3C-SiC (space group F-43m, No. 216), (110)-oriented surface, 15.5 Å film, hydrogen-capped / LDA (remark: doubtful: it includes the strain energy of another functional's geometry) / surface formation energy with respect to the bulk and H2 molecules -0.178 J m⁻²
SnGe (space group P-3m1, No. 164), (10-10)-oriented surface, 3.8 Å film, hydrogen-capped / PET-MAD-S 1.6 (machine-learned potential) / surface formation energy with respect to the bulk and H2 molecules 0.365 J m⁻²
SnGe2 (space group C2/m), (100) surface, 12.6 Å film, hydrogen-capped / PBE+D3(BJ) (remark: doubtful: it includes the strain energy of another functional's geometry) / surface formation energy with respect to the bulk and H2 molecules 0.628 J m⁻²
Sn2SiGe3 (space group P3m1, No. 156), (11-20)-oriented surface, 8.4 Å film, hydrogen-capped / PBEsol / surface formation energy with respect to the bulk and H2 molecules 0.281 J m⁻²
4H-Ge (space group P63/mmc), (0001) surface, 13.3 Å film, hydrogen-capped / LDA / surface formation energy with respect to the bulk and H2 molecules 0.148 J m⁻²
SiGe5 (space group I-4m2, No. 119), (100)-oriented surface, 4.0 Å film, hydrogen-capped / PBE (remark: doubtful: it includes the strain energy of another functional's geometry) / surface formation energy with respect to the bulk and H2 molecules 0.309 J m⁻²
SiGe (space group R-3m, No. 166), (11-20)-oriented surface, 3.9 Å film, hydrogen-capped / PBE (remark: doubtful: it includes the strain energy of another functional's geometry) / surface formation energy with respect to the bulk and H2 molecules 0.217 J m⁻²
Si (space group Ia-3), (001) surface, 6.7 Å film, hydrogen-capped / rev-vdW-DF2 (remark: doubtful: it includes the strain energy of another functional's geometry) / surface formation energy with respect to the bulk and H2 molecules 0.206 J m⁻²
SnSiGe2 (space group R3m, No. 160), (11-20)-oriented surface, 4.2 Å film, hydrogen-capped / PBE / surface formation energy with respect to the bulk and H2 molecules 0.251 J m⁻²
SiSn (space group Imm2, No. 44), (100)-oriented surface, 8.4 Å film, hydrogen-capped / r²SCAN / surface formation energy with respect to the bulk and H2 molecules 0.197 J m⁻²
Ge3Si (space group P63mc, No. 186), (10-10)-oriented surface, 13.7 Å film, hydrogen-capped / PBEsol / surface formation energy with respect to the bulk and H2 molecules 0.294 J m⁻²
GeSi5 (space group Imm2, No. 44), (100)-oriented surface, 3.9 Å film, hydrogen-capped / PBE (remark: doubtful: it includes the strain energy of another functional's geometry) / surface formation energy with respect to the bulk and H2 molecules 0.161 J m⁻²
Ge3Sn (space group P3m1, No. 156), (11-20)-oriented surface, 8.3 Å film, hydrogen-capped / PBEsol / surface formation energy with respect to the bulk and H2 molecules 0.322 J m⁻²
Si3GeSn2 (space group I-4m2, No. 119), (100)-oriented surface, 6.2 Å film, hydrogen-capped / PET-MAD-S 1.6 (machine-learned potential) / surface formation energy with respect to the bulk and H2 molecules 0.343 J m⁻²
Ge2Si (space group P3m1, No. 156), (11-20)-oriented surface, 4.0 Å film, hydrogen-capped / PBE (remark: doubtful: it includes the strain energy of another functional's geometry) / surface formation energy with respect to the bulk and H2 molecules 0.240 J m⁻²
bct C (space group I4/mmm, No. 139), (101)-oriented surface, 4.3 Å film, hydrogen-capped / r2SCAN+D4 (remark: doubtful: it includes the strain energy of another functional's geometry) / surface formation energy with respect to the bulk and H2 molecules -0.477 J m⁻²